Calculated properties

AlB2-type ScZn2, (11-20) surface, 4.3 Å film by r2SCAN -> work function φ 3.9 eV
ScHfZn2 [Fm-3m, no. 225], (110) surface, 4.6 Å film by HISS -> work function φ 3.4 eV
Co2PtPd [P4/mmm], (110) surface, 3.7 Å film by r2SCAN -> work function φ 5.0 eV
MgPd6Zn5 [Cmmm, no. 65], (010) surface, 12.3 Å film by r2SCAN -> work function φ 4.4 eV